[r2SCAN] Li2WO4-IV [C2/c]: total magnetic moment per atom = 0.00 Bohr magnetons per atom
[PBEsol] Pb₂Pt [#140]: atomic volume = 23.2 A^3/atom
[RPBE] Mg₃MnNi₈(101̄1) [#160]: hydrogen adsorption energy calculated with the RPBE functional = -0.502 eV, CO adsorption energy (RPBE) = -1.57 eV, H adsorption energy minus CO adsorption energy (RPBE) = 1.06 eV
[r2SCAN] Hf₂O₅Pb [#65]: total magnetic moment per atom = 0.00 Bohr magnetons per atom
[r2SCAN+U] AsCaFeO₅ [#15]: heat of formation = -2.15 eV per atom
[r2SCAN+rVV10] LiSnTe₂ [#15]: heat of formation = -0.57 eV per atom
[HSE06] Ca₄N₄Sn [#2]: calculated energy band gap = 2.19 eV
[r2SCAN] Nb₂O₇Sr₂ [#36]: hydrogenic donor binding energy = 18.4 meV, orbit radius of a donor electron in the hydrogenic model = 8.4 angstrom, static dielectric constant for point-charge screening = 46.5
[r2SCAN0] MnO₁₆SrZr₇ [#1] (remark: the magnetic order is undecided): total magnetic moment per atom = 0.20 Bohr magnetons per atom
[r2SCAN+rVV10] AgSnTm [#186]: density = 9.67 g cm⁻³, energy above the convex hull of competing phases = -89 meV/atom, density of states at the Fermi level = 0.13 per eV per atom
[r2SCANh] Ga₇La₂₄O₄₈Ti [#8]: density = 6.10 g cm⁻³, energy above the convex hull of competing phases = 17 meV/atom
[r2SCAN+rVV10] Cu₂HfRh(2 2 1) [#216]: surface energy σ = 2.16 J/m²
[the study of a defect (r2SCAN, against HSE06's band edges)] orthorhombic antiperovskite Ca₃GeO [#62], substitutional Mn on the Ca site: energy of formation of the defect with the Fermi energy at the gap centre, in the growth limit that favours it = 1.43 eV, formation energy of the defect on its preferred site (Fermi level at midgap, most favourable chemical potentials) = 1.42 eV
[r2SCAN+rVV10] CuGePS [Pca21]: calculated energy band gap = 0.61 eV
[r2SCAN] BaLaO₆Ti₂ [#123]: G-modulus = 106 GPa, elastic modulus (E) = 268 GPa
[r2SCAN] S₄Sc₂Zn thiospinel: G-modulus = 37 GPa, elastic modulus (E) = 97 GPa